DFT results

Calculations on the band of the O-H stretch of hydrogen-bonded OH bonded to Si (the 2nd highest in wavenumber of 3 such; one mode per cell) at the reacting site before the step O-H* + O-SiMe2(NMe2)* → (O)2SiMe2* + HNMe2 (earlier: SiMe2(NMe2)2 binds at O-H and loses NMe2 as HNMe2) on amorphous SiO₂ surface carrying 4.1 × 10¹⁴ OH/cm² (supercell cross-section 1.5 nm²) with rev-vdW-DF2 (remark: one small patch, and a learned potential made the glass) yield a mean internuclear distance r of the bonds taking part in the stretch of 0.991 angstrom. With rev-vdW-DF2, we obtain for the band of the antisymmetric C-H stretch of CH3 bonded to Si (6 modes per cell) at the reacting site after the step O-H* + SiMe3(NMe2) → O-SiMe3* + HNMe2 on (OH + H)/Si(100)-(2×1) with one pair on every dimer and all pairs oriented alike along the row (supercell cross-section 1.2 nm²) (remark: the product may have lower forms) a mean internuclear distance r of the bonds taking part in the stretch of 1.103 angstrom. With r2SCAN+rVV10, we obtain for the band of the N-H stretch of weakly hydrogen-bonded NH bonded to two Si (one mode per cell) at the reacting site after the step N-H* + MoF6 → N-MoF5* + HF on (0001) surface of β-Si₃N₄ bearing 6.0 NH₂ and 6.0 NH per square nanometer (supercell cross-section 1.5 nm²) (remark: the product may have lower forms) a mean internuclear distance r of the bonds taking part in the stretch of 1.018 angstrom, a longitudinal Cartesian force constant between the bonded atoms of 39.7 eV/Å² and a H···F hydrogen bond distance of 2.25 angstrom.